Computed values

| compound | space group | case | functional | remark | result |
|---|---|---|---|---|---|
| rutile SnO2 | P42/mnm | Zn on Sn's site next to Zn on Sn's site, charge -3, spin 1/2, about Cs symmetry, nucleus: Sn with 6 O at 2.02 to 2.09 Å, 4.84 Å from the atom with the most spin, mean of 2 alike | PBEsol on HSE06 geometries | a mean over unlike nuclei or directions; another electronic state than HSE06's | Voronoi atomic spin population ρ 0.000 electrons |
| initially bare (110)-oriented InP after a surface uptake of 8.2 × 10¹⁴ HCl/cm² | - | removal of one surface atom as InCl(g), cell area 1.47 nm² | HSE06//r2SCAN+rVV10 | not checked against measurements; a rebuilt layer, which a real surface needn't reach; an upper bound | E_removal (easiest site found, any ligands from the surface) 2.76 eV |
| reaction 7/11 ZrSi2(s) + SiH3N(CH3)2(g) → 1/11 Si3N4(s) + 2 SiC(s) + 7/11 ZrN(s) + 9/2 H2(g) | - | - | rev-vdW-DF2 | not checked against measurements | electronic energy of reaction -2.01 eV; free energy change of the reaction at 200 °C, 1 bar of each gas -4.29 eV; free energy change of the reaction at 300 °C, 1 bar of each gas -4.62 eV; free energy change of the reaction at 400 °C, 1 bar of each gas -4.96 eV |
| MgZnO2 (Pmc2₁) with 6.25% Ga substitution for Zn (1.3×10²¹ cm⁻³) | - | ordered alloy, neutral dopants in a periodic supercell, undoped r2SCAN lattice parameters, without SOC | LAK on r2SCAN geometries | not checked against measurements | free electrons per dopant 1 |
| BN | F-43m | vacancy of N, net spin 0 μB at charge +3 and 1 μB at charge +2 | DD-r2SCAN | - | triple donor level (3+/2+) above E_v 0.88 eV; triple donor level (3+/2+) below E_c 5.80 eV |
| TMIn on the bare ZrN(100) surface | - | molecularly adsorbed at 0.73 per nm² | r2SCAN+rVV10 | at best metastable, as a reacted form is lower in r2SCAN+rVV10 | shortest adsorbate–surface C–Zr distance 2.81 Å; shortest adsorbate–surface In–N distance 2.29 Å; largest change in In-C bond length on adsorption 0.069 Å; largest change in C-H bond length on adsorption 0.012 Å |
| AlH(CH3)2 adsorbed on Al-terminated Al3Ti(110) precovered with 15.0 F per nm² | - | 1.4 nm² cell | r2SCAN+rVV10//rev-vdW-DF2 | the same calculation in rev-vdW-DF2 missed its lab check on clean surfaces; the surface itself rearranges; an adsorbed state may be short-lived; the layer has a lower arrangement that the search missed; may include a further rebuilding of the surface | energy of adsorption (negative = exothermic) -1.14 eV |
| monoclinic HfO2 | P21/c | W on Hf's site next to a vacancy of O, charge -2, spin 1, on the O site with 3 Hf at a mean 2.08 Å, about C1 symmetry, nucleus: Hf with 6 O at 2.06 to 2.38 Å and 1 W at 2.75 Å, 2.75 Å from the atom with the most spin | DD-PBE0 on HSE06 geometries | hardly checked against measurements for such a metal; the ground state is unsure; the isotropic part lacks core polarization | A_iso(¹⁷⁷Hf) -22.5 MHz; axial part (A∥ − A_iso)/2 of the ¹⁷⁷Hf hyperfine tensor -0.82 MHz |
| Ru2Al3 | I4/mmm | point defect Be_{Al}, energetically preferred site among the inequivalent ones | RPBE on r2SCAN geometries | not checked against measurements | solution energy of Be relative to bulk Be and bulk Al 0.81 eV |
| InF3(01-12) | - | reaction In(THF)* + 3 F* → In vacancy + InF3(THF)(g) at a top In atom (originally bonded to 6 F), cell area 1.17 nm² | HSE06-D3(BJ)//r2SCAN+rVV10 | not checked against measurements | energy to desorb the etch product 4.56 eV |
| AlN(10-10) passivated with one NH2 group on every outermost Al and one H atom on every outermost N | - | band of the bend of NH bonded to three Al (the 3rd highest in wavenumber of 4 such; one mode per cell) at the reacting site after the step N-H* + HfCl4 → N-HfCl3* + HCl, simulation cell of 0.9 nm² | HSE06-D3(BJ) | the product may have lower forms | harmonic frequency 975 cm⁻¹ |
| hydroxylated monoclinic ZrO2(-111), with 4.5 bridging OH per nm² | - | C atom (bonded to H, O and C, and to O of the surface) of intact adsorbed MeCHO, coverage 0.75 per nm² | r2SCAN ΔSCF on r2SCAN+rVV10 geometries | not checked against measurements; a bond of the surface opens | core-level C 1s binding-energy shift (relative to C bonded to H, O and C in gaseous MeCHO) -1.56 eV; initial-state part of the C 1s shift (relative to C bonded to H, O and C in gaseous MeCHO) 0.36 eV; final-state (screening) part of the C 1s shift (relative to C bonded to H, O and C in gaseous MeCHO) -1.92 eV |
| Nb3Al | Pm-3n | free-standing wire, 0.63 nm across and running along [111],, longitudinal transport at 300 K, one 16-atom Al4Nb12 unit per period | PBEsol on rescaled r2SCAN geometries | not checked against measurements; partly reconstructed from the ideal cut; functionals differ widely on its moments; its moments gain little, and may vanish with more k-points; gapped, so only thermal carriers conduct and the value is very unsure | Sharvin conductance 0.407 G₀; ballistic electrical conductance divided by cross-section area 0.103 ×10¹⁵ S/m²; ballistic conductance per unit area relative to bulk 0.102; conductivity ratio σ/σ_bulk assuming equal, constant relaxation times 0.0411 |
| amorphous Al2O3 surface with OH at an areal density of 7.2 nm⁻² | - | Ta atom (in C16H41N4Ta; bonded to 4 N, and to O of the surface) of reacted Ta(NtBu)(NEt2)3 (turned into C16H41N4Ta (with H2 from the slab, on O)), adsorption density 0.45 nm⁻² | PBEsol ΔSCF on r2SCAN+rVV10 geometries | its lab check passed, but had no case like this; one small patch, and a learned potential made the glass; the surface is metastable, as it has a lower form; its calibration, in a metal, may not carry over; other products may be lower; less sure for a transition metal in a compound | BE(Ta 4f7/2) relative to E_vac of the surface prior to adsorption (single-line experimental calibration) 29.14 eV |
| Sb at the coincidence interface of Cu(111) with Ti-terminated TiN(111) | - | one solute atom per 0.66 nm², matched at 4:3 surface cells, rotated by 30°, TiN strained by -2.4% and -2.4% | r2SCAN meta-GGA | not checked against measurements; an idealized interface, with no sites tried inside the TiN; the conductor would break within itself first | ΔE_seg (free surface) for a solute moving from a bulk Cu substitutional site onto the TiN fracture surface, negative if bound -2.64 eV |
| clean (111) surface of aluminum | - | Si atom (in SiH3; bonded to 3 H, and to Al of the surface) of the adsorbed product of the step SiH3(NiPr2) → SiH3* + NiPr2*, adsorption density 0.91 nm⁻² | r2SCAN+rVV10 | the product may have lower forms | Si-H bond length (min) 1.49 Å; max. Si-H bond distance 1.50 Å; length of the Si-Al bond to the substrate 2.49 Å; z coordinate relative to the highest non-hydrogen atom of the slab without adsorbate 2.7 Å |
| heavily Te-doped diamond (Fd-3m, doping concentration 5.5 × 10²¹ cm⁻³, 3.12% of C lattice sites) | - | without spin-orbit coupling, r2SCAN cell size and shape kept as before doping, periodically spaced neutral dopants, local point group 3m | HSE06 on r2SCAN geometries | not checked against measurements; another form is close in energy, and other methods may prefer it | energy shift of the top of the valence band on doping, with the cores of the host atoms lined up 0.143 eV; retained spectral weight at the valence band maximum (VBM) 83 %; projection of the VBM state onto Te 11 % |
| α-Ga2O3 (R-3c) doped with Ti on 3.12% of the Ga sites (1.3×10²¹ cm⁻³) | - | dopants neutral and periodically arranged, cell fixed at undoped r2SCAN, Wyckoff site symmetry 1, no SOC | HSE06 on r2SCAN geometries | not checked against measurements; another form is close in energy, and other methods may prefer it | net magnetisation per impurity atom 1 μ_B; atom-resolved magnetic moment M(Ti) 0.88 μ_B; spin moment on the atoms adjacent to Ti -0.01 μ_B |
| rupture of the Zr–N linkage of ZrF3-NHZr(OH)3, a molecular model of the oxidised zirconium nitride surface, by the F⁻ anion in aqueous medium | - | 3 extra explicit H2O, [etchant] = 1 M, incoming ligand coordinates to the metal first | r2SCAN-D4/SMD//B3LYP-D4 | this method missed its lab check; the change with temperature is unreliable; the metal has fewer neighbors than in many solids, so may react far more easily than its film; the metal may hold too few waters; ωB97M-V's barriers on metals are below measured ones; forms with a further bridge, which can be much lower, were left out | decadic logarithm of the Eyring–Polanyi rate per bond in s⁻¹ at 80 °C with etchant at 1 mol dm⁻³ 2.3 |
| InAs(111)B-2×2 free of foreign adsorbates | - | reaction Si2H6(g) → SiH3* + SiH3* (dissociative adsorption) at two atoms of one trimer (bare As and bare As), surface supercell of 1.92 nm² | rev-vdW-DF2//r2SCAN+rVV10 | r2SCAN+rVV10 missed its lab check on barriers | activation barrier relative to the adsorbed state 1.77 eV; ΔE_TS with reactants at infinite separation as reference 1.41 eV; reverse barrier 1.85 eV; energetic span δE, max(E_j − E_i) with state j after state i 1.77 eV |
| the third intermediate in the aqueous cleavage of the Ge-Ge bond of Ge(OH)2F-GeH3 (a cluster model of germanium) by HF2⁻ | - | 3 further explicit waters, etchant at 1 mol/L, associative path; at this point: with the bond broken and a new group on the center | B3LYP-D4/C-PCM | - | r(Ge–Ge_leaving) 4.398 Å |
| A-La2O3 | - | (H_{i}–Hf_{La}) defect complex, charge -1, spin 1/2, about Cs symmetry, nucleus: La with 7 O at 2.32 to 2.79 Å, 3.86 Å from the atom with the most spin, mean of 2 alike | r2SCAN on HSE06 geometries | a lower, rearranged state exists; the cell is far too small for this state | Voronoi atomic spin population ρ 0.007 electrons |
| zinc blende Al0.67Sc0.33N with C on 4.17% of the anion sites and O on 4.17% of the anion sites | - | σ = 0, single SQS configuration, Al32Sc16C2N44O2 | HSE06 on r2SCAN+rVV10 geometries | not checked against measurements | ΔE_VBM with respect to the wurtzite phase (aligned at anion sites) 0.07 eV; CBM offset from the wurtzite phase with alignment at the anions -0.59 eV |
| atomic O adsorbed on Rh(111) precovered with 2.5 Me-amd per nm² | - | 1.57 nm² cell, Me-amd: N,N'-dimethylacetamidinate | rev-vdW-DF2 | this method missed its lab check on clean surfaces | ΔE_f [H2O(g)/H2(g) reference] 0.16 eV |
| monolayer CuBiP2S6 in the CuInP2S6 structure | - | antipolar arrangement with alternate cell rows inverted, constrained to the polar-phase lattice | r2SCAN meta-GGA | not checked against measurements | energy relative to the polar phase -4.2 meV per 10-atom cell |
| 3-atom copper cluster adsorbed on θ-TaN(0001) whose next N sites are all filled by NH | - | unreacted adsorbed state | r2SCAN+rVV10 | this method missed its lab check; rests on an intact structure that is metastable against reacting with the surface; the program warned about an electronic state; the slab's magnetism may be an artefact; an idealized termination | E_upright/heaped − E_flat -1.10 eV |
| amorphous In-Ga oxide (In:Ga = 1:2) | - | Ga atom (bonded to 4 O; 3.01 Å from the defect) at interstitial H (charge -1; as H on metal; nearest metals Ga at 1.6 Å, Ga at 2.0 Å, Ga at 2.9 Å, Ga at 3.0 Å and In at 3.1 Å) | r2SCAN meta-GGA | such values missed their lab check; a learned potential made the glass; usually not the lowest form at this charge | quadrupole interaction constant C_Q of the ⁷¹Ga nucleus 12.9 MHz; electric field gradient asymmetry parameter 0.09 |
| normal spinel MgAl2O4 | - | point defect Ba_{Al} | DD-RSH-CAM | a lower state may be missing; the host's gap may be too wide; this method missed its lab check | double donor level (2+/+) above E_v 1.74 eV; double donor level (2+/+) below E_c 7.50 eV; donor level (+/0) above E_v 2.57 eV; donor ionization energy (+/0) 6.66 eV; acceptor ionization energy (0/-) 2.96 eV; acceptor level (0/-) below E_c 6.27 eV |
| reaction H2* → 2 H* on Si-terminated Mo3Si(110) precovered with 17.7 H per nm² | - | A = 1.35 nm² | harmonic transition-state theory on r2SCAN+rVV10//rev-vdW-DF2 | the same calculation in rev-vdW-DF2 missed its lab check on clean surfaces' barriers; the layer rearranges into a higher form than its reference, and a lower one may exist; the search may have missed a lower arrangement of the layer | log₁₀ of the reaction probability per gas-surface collision at 300 °C, without blocking by the layer -3.3 |
| amorphous InGaZnO_x (In/Ga/Zn molar ratio 2/3/1) | - | Ga atom (bonded to 5 O; 3.62 Å from the defect) at an O vacancy holding one H (charge -1; as H on metal; the missing O was bonded to 1 In, 2 Ga and 1 Zn; nearest metals In at 1.6 Å, Ga at 2.0 Å, Ga at 2.1 Å, Zn at 2.7 Å and Ga at 3.5 Å) | LAK on r2SCAN geometries | such values missed their lab check; a learned potential made the glass; it may ionize in a larger cell; metals trap two of the electrons, and in HSE06 such forms are almost never as stable as charge +1 | quadrupole interaction constant C_Q of the ⁷¹Ga nucleus 9.5 MHz |
| O vacancy in the near-interface region of SiO2 on strained Si0.75Ge0.25(001) (matched to Si) | - | interface 1, depth 0.4 Å into a-SiO2, 2 silicon neighbors | HSE06 hybrid DFT | one site in one model; shallow levels aren't counted | stable charge state for E_F from E_V to E_C in Si0.75Ge0.25 0.00 e |
| clean (111) surface of iridium | - | C atom (in C2H4; bonded to 2 H and C, and to Ir of the surface; one of 2 alike) of the adsorbed product of the step Et* → CH2=CH2* + H* (earlier: Et is adsorbed alone), adsorption density 0.98 nm⁻² | r2SCAN ΔSCF on r2SCAN+rVV10 geometries | the product may have lower forms | binding energy of the C 1s photoemission line (zero at the Fermi level, calibrated using one measured line) 282.95 eV |